First-principles data

compound & space group & system & theory & remark & result \\
\hline
CsKNaP & P-3m1 & (10-10) surface, 4.5 Å film & HSE06 & - & calculated VBM–CBM gap 0.24 eV \\
orthorhombic TiNbW2Al12 & Pmmm & neutral Ti-on-Al antisite (TiAl) (site 4 of 6), 32-atom supercell & PBEsol & - & average DOS within approximately ±0.4 eV of the Fermi level 0.394 states/eV per atom \\
orthorhombic CsNa2As & Pmmn & neutral Cs vacancy (VCs), 32-atom supercell & r²SCAN & - & average nearest-neighbor outward relaxation at the defect site -0.066 Å; maximum atomic displacement in the host lattice 0.218 Å \\
tetragonal Zr4NbN4 & I4/m & (100)-oriented surface, slab thickness = 14.1 Å & r2SCAN+D3(BJ)+SOC & doubtful: it includes the strain energy of another functional's geometry & surface energy γ 2.56 J m⁻² \\
tetragonal SrCa3Au4 & P4/mmm & neutral H interstitial (H_i), 32-atom host supercell, chemical potentials taken from the elemental phases & PBEsol & - & formation energy E_f -0.23 eV \\
monoclinic YScGe2O7 & C2 & neutral O vacancy (VO) (site 3 of 4), 33-atom supercell & HSE06 & - & calculated largest gap near EF 4.580 eV; calculated energy of the lowest unoccupied state relative to the highest occupied state 4.580 eV \\
monoclinic Ga2PAs & P21/m & - & HSE06 & - & me* 0.22 m₀ \\
rhombohedral SiC (silicon carbide) & R3m & free-standing 2D crystal, 2-layer & rVV10 & - & cleavage energy 0.48 J m⁻² \\
monoclinic CdZn5S4Se2 & Pm & - & HSE06 & - & calculated largest gap near EF 2.655 eV; calculated energy of the lowest unoccupied state relative to the highest occupied state 2.655 eV \\
monoclinic Ca2MnTaO6 & P21/m & - & PBEsol & - & atomic volume 11.5 A^3/atom \\
trigonal RbCdInBr6 & P312 & - & PBEsol & - & bulk modulus B 13 GPa \\
triclinic Mg3Zn4CdS2Se2Te4 & P1 & - & MACE-MPA-0+D3(BJ) (machine-learned potential) & - & atomic volume 26.7 A^3/atom \\
monoclinic Cd3Zn5S2Te6 & Cm & neutral O interstitial (O_i), 32-atom supercell & evGW@r2SCAN & - & calculated largest gap near EF 1.725 eV; calculated energy of the lowest unoccupied state relative to the highest occupied state 1.725 eV \\
IrRhCo2 & I-4m2 & neutral Ir vacancy, 36-atom cell & r²SCAN & - & average nearest-neighbor outward relaxation at the defect site -0.045 Å; maximum atomic displacement in the host lattice 0.147 Å \\
Y8C4Bi & C2/m & neutral Y vacancy (site 2 of 4), 26-atom cell & PBEsol & - & average DOS within approximately ±0.4 eV of the Fermi level 0.668 states/eV per atom \\
CaAuAgIn & F-43m & - & HISS & - & average DOS within approximately ±0.4 eV of the Fermi level 0.314 states/eV per atom \\